Calculated properties

Calculations on the gas-phase ion-pair formation e⁻ + MeN=CH2 → CH3NCH⁺ + H⁻ + e⁻ (parent molecule: N-methylmethanimine) with ωB97M-V//ωB97X-D3(BJ) (remark: not checked against measurements) yield a thermochemical threshold E_th(0 K) of 9.59 eV. With CCSD(T)//ωB97X-D3(BJ), we obtain for the dissociative attachment process e + CF2 → F⁻ + CF in the gas phase (remark: not checked against measurements) a thermochemical threshold E_th(0 K) of 1.94 eV. With B2GP-PLYP-D3(BJ)//ωB97X-D3(BJ), we obtain for the dissociative attachment process e + C5F12 → F⁻ + CF3CFCF2CF2CF3 in the gas phase (parent molecule: perfluoropentane) (remark: not checked against measurements) a thermochemical threshold E_th(0 K) of 1.45 eV. Calculations on the gas-phase dissociative electron attachment e⁻ + Zn(CH2SiMe3)Cl → ZnCl + CH2SiMe3⁻ with ωB97M-V//ωB97X-D3(BJ) (remark: not checked against measurements) yield a thermochemical threshold E_th(0 K) of 2.39 eV. Calculations on the dissociative attachment process e + GeCl(NH2)3 → Cl⁻ + Ge(NH2)3 in the gas phase with CCSD(T)//ωB97X-D3(BJ) (remark: not checked against measurements) yield a thermochemical threshold E_th(0 K) of 0.77 eV. With PBE0-D3(BJ)//ωB97X-D3(BJ), we obtain for the gas-phase dissociative ionization e⁻ + Si(allyl)(OMe)3 → Si(OMe)3⁺ + allyl + 2 e⁻ (remark: not checked against measurements) a thermochemical threshold E_th(0 K) of 9.42 eV. With B2GP-PLYP-D3(BJ)//ωB97X-D3(BJ), we obtain for the dissociative attachment process e + WSCl → S⁻ + WCl in the gas phase (remark: not checked against measurements) a thermochemical threshold E_th(0 K) of 3.72 eV. Calculations on the gas-phase dissociative electron attachment e⁻ + Zr(iPr)(OMe)3 → Zr(OMe)3⁻ + iPr with B2GP-PLYP-D3(BJ)//ωB97X-D3(BJ) (remark: not checked against measurements) yield a thermochemical threshold E_th(0 K) of 2.38 eV. With ωB97M-V//ωB97X-D3(BJ), we obtain for the gas-phase ion-pair formation e⁻ + SeCl(SMe) → SeCl⁻ + SMe⁺ + e⁻ (remark: not checked against measurements) a thermochemical threshold E_th(0 K) of 9.19 eV. With PBE0-D3(BJ)//ωB97X-D3(BJ), we obtain for the gas-phase dissociative ionization e⁻ + SnH2(vinyl) → SnH(vinyl) + H⁺ + 2 e⁻ (remark: not checked against measurements) a thermochemical threshold E_th(0 K) of 15.56 eV. With B2GP-PLYP-D3(BJ)//ωB97X-D3(BJ), we obtain for the gas-phase dissociative electron attachment e⁻ + BrF2 → BrF⁻ + F (remark: not checked against measurements) a thermochemical threshold E_th(0 K) of -1.10 eV. Calculations on the fragmentation of an isolated Rh(CO)(PH3) molecule into Rh(CO)⁻ and PH3 upon electron attachment with r²SCAN-D4//ωB97X-D3(BJ) (remark: not checked against measurements) yield a thermochemical threshold E_th(0 K) of 0.10 eV.